Calculated properties

## wurtzite-kesterite Cu2ZnSiS4
HSE06 results
computed Eg: 3.05 eV
experimental value: Cu2ZnSiS4 (orthorhombic, wurtzite-derived, Pmn21): band gap = 3.04 eV

## Rh2InTe [P21/c]
r2SCAN+rVV10 results
enthalpy of formation: -0.42 eV atom⁻¹